We ran DFT (r2SCAN) on the (10-10) La2Pd3Zn6 surface (P-62m) (slab thickness = 19.8 Å) and found that its workfunction is 3.52 eV.

We ran DFT (LDA) on the (0 0 1) UMn4P2 surface (P42/mnm) (slab thickness = 3.6 Å) (remark: doubtful) and found that its workfunction is 4.55 eV.